r²SCAN+SOC predicts that BPd2Rh4Sc2 in I4/mmm has a density of electronic states g(E) within roughly 0.2 eV on either side of the Fermi level of 0.842 states/eV per atom.